Simulation summary

[harmonic transition-state theory on optB88-vdW//rev-vdW-DF2] the reaction Ru(C2H5)Cp(CO)2* → Ru(CH3CH)Cp(CO)2* + H* on Ru(10-15) precovered with 8.9 O per nm², 1.69 nm² cell (remark: the same calculation in rev-vdW-DF2 missed its lab check on clean surfaces' barriers; the layer has a lower arrangement that the search missed; the layer rearranges into a higher form than its reference, and a lower one may exist; the search may have missed a lower arrangement of the layer; any barrier to entering the layer is left out; may be too fast, as any rise to the separated fragments isn't counted): log10 of the reactive sticking probability at 300 °C, assuming no blocking by the layer = 0.0
[PBEsol on HSE06 geometries] 4H-silicon carbide, Cd(Si) center, 4H polytype, charge +1, spin 3/2, on the hexagonal site of Si, about C3v symmetry, nucleus: C with 4 Si at 1.88 to 1.89 Å, 2.88 Å from the atom with the most spin, mean of 3 alike, the higher in isotropic coupling's size of 2 such: isotropic ¹³C hyperfine coupling constant = 2.58 MHz, anisotropic ¹³C HFC A_aniso (A∥ = A_iso + 2A_aniso) = 1.62 MHz, atomic spin population (Voronoi partitioning) = 0.046 electrons
[r2SCAN ΔSCF] a-In–Ga–Zn–O with cation ratio In:Ga:Zn = 5:1:6, O atom (neighbours Zn at 1.98 Å (which has 3 O), In at 2.05 Å (3 O), In at 2.20 Å (6 O), Zn at 2.38 Å (5 O); 2.9 Å from the defect) at an O vacancy holding one H (charge -1; as H on metal; the missing O was bonded to 1 In and 2 Zn; nearest metals Zn at 1.9 Å, Zn at 2.0 Å, In at 2.4 Å, In at 2.7 Å and Zn at 2.8 Å) (remark: not checked against measurements; a learned potential made the glass; metals trap two of the electrons, and in HSE06 such forms are almost never as stable as charge +1; without the cell's charged background, about 0.2 eV higher per unit of positive charge): oxygen 1s core-level binding energy minus its mean value in the film without defects = -0.10 eV
[r2SCAN+rVV10] clean In0.5Ga0.5As(110) slab, F atom (bonded to 2 In of the surface) of reacted ClF3 (split into Cl (on As and In), F (on Ga), F (on In) and F (on Ga and In)), adsorbed at an areal density of 0.69/nm² (remark: the alloy is an ordered stand-in; other products may be lower): shortest adsorbate–surface F–In distance = 2.09 Å, distance from F to the farthest surface In atom bonded to it = 2.11 Å, z coordinate relative to the highest non-hydrogen atom of the slab without adsorbate = -1.2 Å